Calculated properties

According to r2SCAN, Cu₂Ni₃Zn₄ (C2/m, No. 12) has a mean Bader basin volume (Ni) of 12.1 Å³, a mean Bader basin volume (Cu) of 11.8 Å³ and a mean Bader basin volume (Zn) of 11.5 Å³.
According to r2SCAN+rVV10 shifted to the HSE06 gap, As₄Na₄Sr₃ (Immm, No. 71) has a calculated onset above band gap of 0.30 eV, an onset of direct absorption at 10 per μm of 2.31 eV, a direct absorption at 589 nm of 6.2 per μm and an efficiency of an ideal solar cell 0.5 μm thick by direct absorption of 8.1 %.
At the r2SCAN+rVV10 level, C₁₈H₁₂N₄O₄ (P1̄, No. 2) shows a hole mass (at 11° from [1−11]) of 2.9 m_e and a hole mass (at 22° from a) of 8.6 m_e.
According to r2SCAN, HLiSe (Ama2, No. 40) has a nearest neighbours (H–Se) of 1.47 Å and a nearest neighbours (Li–Se) of 2.62 Å.